Computed values

Within r²SCAN+U, monoclinic CaMg₄V₃O₁₂ (Cc, monoclinic) is found to have a calculated band gap of 1.17 eV. Within r²SCAN shifted to the HSE06 gap, monoclinic SrCdP₄O₁₂ (P2₁/c, monoclinic) is found to have an onset of direct absorption at 1 per μm of 7.02 eV, a calculated onset above band gap of 0.41 eV, an onset of direct absorption at 10 per μm of 7.87 eV, a direct absorption at 589 nm of 0.00 per μm and an efficiency of an ideal solar cell 0.5 μm thick by direct absorption of 0.0 %. Within r²SCAN+U, cubic Cu₃Fe₄AmO₁₂ (Im3̄, cubic) is found to have a magnetic moment of 0.00 μB per atom. Within r²SCAN, monoclinic Pt₅Sn (C2/m, monoclinic) is found to have a reflectance (450 nm) of 57 %, a reflectance (550 nm) of 64 %, a reflectance (633 nm) of 66 % and a reflectance (650 nm) of 66 %. monoclinic Zn₃In₂F₈ (C2/m, monoclinic) was studied in HSE, where its calculated band gap equals 3.45 eV. Within r²SCAN, tetragonal La₂MgPd₄Al₃ (P4̄m2, tetragonal) is found to have a field gradient Vzz (La) of -5.01 ×10²¹ V/m², a field gradient's asymmetry (La) of 0.46, a quadrupole coupling size (La) of 25.0 MHz, a highest NQR line (La) of 5.23 MHz, a field gradient Vzz (Mg) of 1.03 ×10²¹ V/m² and a field gradient's asymmetry (Mg) of 0.00. Within r²SCAN, cubic Cu₃HfSe₄ (P4̄3m, cubic) is found to have a colour CIELAB (L*) of 48, a colour CIELAB (a*) of 1, a colour CIELAB (b*) of -12 and a colour CIELAB (C*) of 13. Within r²SCAN+U+rVV10, tetragonal Cs₂VIBr₅ (I4mm, tetragonal) is found to have a formation energy of -1.38 eV per atom. FeCoRh2 (P4/mmm) was studied in r²SCAN, where its nearest neighbours (Co–Rh) equals 2.58 Å and its nearest neighbours (Fe–Rh) equals 2.58 Å. Within r²SCAN, HfZr2 (P-62m) is found to have a plasma frequency of 3.67 eV, a rms Fermi velocity of 4.15 ×10⁵ m/s, a resistivity times mean free path of 16.2 ×10⁻¹⁶ Ω m², a lowest plasma frequency of 3.60 eV, a highest plasma frequency of 3.79 eV and a resistivity times mean free path along best axis of 13.4 ×10⁻¹⁶ Ω m². Within r²SCAN, NbNi4Ga (C2/m) is found to have a mean Bader charge (Nb) of 1.21 e, a mean Bader charge (Ni) of -0.34 e and a mean Bader charge (Ga) of 0.16 e. Within r²SCAN+rVV10, monoclinic ordered In₀.₅Ga₀.₅S (C2/c, monoclinic) is found to have a nearest neighbours (Ga–S) of 2.28 Å and a nearest neighbours (In–S) of 2.95 Å. Within r²SCAN, CaLa3Pt8 (R3m) is found to have a plasma frequency of 3.22 eV, a rms Fermi velocity of 3.88 ×10⁵ m/s, a resistivity times mean free path of 19.3 ×10⁻¹⁶ Ω m², a lowest plasma frequency of 3.17 eV, a highest plasma frequency of 3.30 eV and a resistivity times mean free path along best axis of 18.5 ×10⁻¹⁶ Ω m². rhombohedral Rb₅CuSb₂ (R3̄m, rhombohedral) was studied in r²SCAN+rVV10, where its nearest neighbours (Cu–Sb) equals 2.48 Å, its nearest neighbours (Rb–Cu) equals 3.62 Å, its nearest neighbours (Rb–Sb) equals 3.65 Å and its nearest neighbours (Rb–Rb) equals 3.81 Å. orthorhombic K₂Zn₃S₄ (Ibam, orthorhombic) was studied in r²SCAN shifted to the HSE06 gap, where its refractive index at long wavelengths equals 2.10, its electronic permittivity equals 4.41, its refractive index at 589 nm equals 2.18, its birefringence at long wavelengths equals 0.048, its birefringence at 589 nm equals 0.055 and its Abbe number equals 20. Within r²SCAN, cubic Ca₇Y (Fm3̄m, cubic) is found to have a states at the Fermi level of 0.68 per eV per atom.